Calculated properties

r²SCAN+rVV10 predicts that GeSiTe3 (space group C2/c) has a ρ_calc of 4.56 g cm⁻³, a decomposition energy (negative if stable) of 44 meV/atom and a crystal binding energy relative to isolated atoms of 3.29 eV per atom.
r²SCAN+rVV10 predicts that Ga3CuAs2Te2 (space group C2) has a K0 of 64 GPa.
HSE06 predicts that YAgSe2 (space group P212121) has a calculated VBM–CBM gap of 2.1 eV.
r2SCAN predicts that cubic gallium arsenide (1 1 0) has a surface energy σ of 0.7 J/m^2. Measurements on it find a surface energy of 0.87 J/m² ((110) face, fracture energy, fracture experiments).
r²SCAN+U gives the (10-1) surface of Y16CrMo15O48 (space group P-1) a surface energy σ of 1.6 J/m^2.
r²SCAN+rVV10 gives a (2 1 1) slab of calcium lanthanum sulfide (CaLa2S4) (space group I-42d) a surface energy σ of 0.9 J/m^2.
HSE06 gives Au7BiBa4F32 (space group P1) a calculated minimum vertical gap between the valence and conduction bands of 4.17 eV and a calculated Eg (with SOC) of 4.24 eV.
r2SCAN predicts that Ba3NF3 (space group P2_1/m) has a magnetic moment per atom of 0.0 μB per atom.
r²SCAN+rVV10 predicts that CuRhHf4 (1 1 0) (space group P4/mmm) has a WF of 4.1 eV.
r²SCAN+rVV10 predicts that VFeTe2 (1 0 0) (space group P2_1/c) has a surface energy σ of 0.2 J/m^2.
r2SCAN gives ZnNi2Si (space group Fm-3m) a K0 of 199 GPa.
r²SCAN+rVV10 gives In4SbTe3 (1 0 0) (space group I4/mmm) a WF of 4.5 eV.